- β-phase Si$_3$N$_4$ (0001) surface with areal densities of 6.0 NH$_2$/nm² and 6.0 NH/nm², band of the less bonded N-H stretch of hydrogen-bonded NH2 bonded to Hf and Si (one mode per cell) at the reacting site before the step N-HfCl2(NH2)* + NH3 → N-HfCl(NH2)2* + HCl (earlier: HfCl4 binds at N-H and loses Cl as HCl, then NH3 replaces the grafted group's Cl with NH2, releasing HCl), 1.5 nm² per periodic cell: r2SCAN+rVV10 (remark: not checked against measurements) IR intensity per cell from the dynamic dipole normal to the surface 11 km/mol
- non-crystalline As$_2$Se$_3$, one CO molecule, at the bottleneck in one periodic cell, closest contact 3.07 Å between C of the gas and Se of the glass, opening centred 2.17 Å from the nearest atom of the undisturbed structure: rev-vdW-DF2 on r2SCAN+rVV10 geometries (remark: not checked against measurements; a learned potential made the glass) E$_a$ for permeation (highest transition state on the easiest route through the glass vs. the free gas) 0.42 eV, activation energy for diffusion, from the most stable site to the top of the easiest path through the glass 0.64 eV
- Al (space group Fm$\bar{3}$m), cleavage along a (111) plane doped with Re at Al sites, Re in the uncleaved crystal, Re areal density 3.63 nm⁻², i.e. 1 per 4 primitive 2D cells, uncharged cell, interlayer spacing 2.30 Å at the cut: r2SCAN (remark: estimated from the stress that remains) dilation normal to the plane of the sheet -0.10 Å
- Au (space group Fm$\bar{3}$m), point defect Y$_{\mathrm{Au}}$: r2SCAN partial charge on yttrium from Bader analysis 1.84 e, Y magnetic moment 0 μ_B, relaxation volume ΔV$_{rel}$ 8.6 Å³, minimum Y-Au distance 2.96 Å
- Ru(CH$_2$CHCH$_2$)$_2$(cod) + SiH$_4$ → Ru(CH$_2$CHCH$_2$)(SiH$_3$)(cod) + CH$_3$CHCH$_2$ in the gas phase (cod = 1,5-cyclooctadiene), cod: 1,5-cyclooctadiene: transition-state theory with Eckart tunneling on PW6B95-D3(BJ)//ωB97X-D3(BJ) (remark: not checked against measurements; part of the path wasn't followed, so the barrier may be higher) log10 k at 100 °C (high-pressure limit, k in cm³ molecule⁻¹ s⁻¹) -23.7, log10 k at 200 °C (high-pressure limit, k in cm³ molecule⁻¹ s⁻¹) -21.4, log10 k at 300 °C (high-pressure limit, k in cm³ molecule⁻¹ s⁻¹) -19.8, log10 k at 400 °C (high-pressure limit, k in cm³ molecule⁻¹ s⁻¹) -18.7
- appearance of Cl⁺ from gaseous TaCl$_4$(NiPr$_2$) under electron impact (co-products: TaCl$_3$(NiPr$_2$) + 2 e⁻): r2SCAN-D4//ωB97X-D3(BJ) (remark: not checked against measurements) thermodynamic energy threshold E$_{thr}$ at 0 K 16.79 eV
- Zn$_7$MgSe$_8$ (space group F$\bar{4}$3m), point defect K$_{\mathrm{i}}$, chemically ordered alloy: DD-RSH-CAM nearest-neighbour distance d$_{NN}$ of K (neighbour: Zn), charge +1 2.75 Å
- a-In-Zn-O (cation ratio In:Zn = 5:1), O atom (bonded to 4 In; 3.92 Å from the defect) at an O vacancy holding two H (charge 0; as two H on metals; the missing O was bonded to 3 In; nearest metals In at 1.8 Å, In at 2.3 Å, In at 2.4 Å, In at 3.1 Å and In at 3.3 Å): r2SCAN (remark: not checked against measurements; a learned potential made the glass; with the core hole its sign may differ) initial-state ΔBE(O 1s) vs. the O mean in the defect-free film 0.27 eV, ΔE$_B$(O 1s, initial state) with respect to the same site in the defect-free cell 0.08 eV
- amorphous In-Ga-Zn-O (In:Ga:Zn = 3:2:1), O atom (bonded to 4 In; 3.26 Å from the defect) at interstitial H (charge -1; as a hydroxyl; nearest metals Ga at 2.6 Å, Ga at 2.6 Å, In at 2.6 Å, Ga at 2.6 Å and In at 2.7 Å): r2SCAN (remark: not checked against measurements; a learned potential made the glass; it may ionize in a larger cell; metals trap two of the electrons, and in HSE06 such forms are almost never as stable as charge +1; without the cell's charged background, about 0.2 eV higher per unit of positive charge; with the core hole its sign may differ) initial-state ΔBE(O 1s) vs. the O mean in the defect-free film 0.07 eV, ΔE$_B$(O 1s, initial state) with respect to the same site in the defect-free cell 0.06 eV
- bare Ta(110), ordered monolayer of the phosphonic acid C4H11O3P (R-PO(OH)2 → RPO3H* + ½ H2, R = butyl): BEEF-vdW on rev-vdW-DF2 geometries (remark: not checked against measurements; a small difference, which magnifies errors) reaction energy per additional molecule as coverage goes from 4.35 to 5.21 nm⁻² (negative if favourable) -0.9 eV
- single N adatom on the Rh(111) surface: PBEsol shortest distance to an Rh atom at the most stable adsorption site 1.88 Å, vertical distance above the outermost atom of the clean surface, at the minimum-energy site 1.06 Å, net Bader charge at the lowest-energy adsorption site -0.68 e, magnitude of the adatom's Hirshfeld magnetic moment (spin only) at the lowest-energy site 0.00 μ_B, energy in the hcp hollow less that in the fcc hollow -0.167 eV
- VN (space group P$\bar{6}$m2), Cl$_{\mathrm{i}}$ migration, resting state: Cl_N + kicked-out N: r2SCAN (remark: not checked against measurements; the lowest interstitial has a host atom off its site, which may take a high barrier to reach; in the undisturbed crystal it would dissolve less, bind to vacancies much more strongly and perhaps move faster; the small cell strains the interstitial, raising its energy; the small cell strains the saddle, raising its energy; a lower path may have been missed) classical energy barrier to three-dimensional migration (no ZPE) 5.26 eV, activation barrier for 3D migration including zero-point vibrational energy 5.24 eV